DFT results

With r²SCAN, we obtain for KScP2O7 in P312 a formation energy per atom of -2.82 eV atom⁻¹.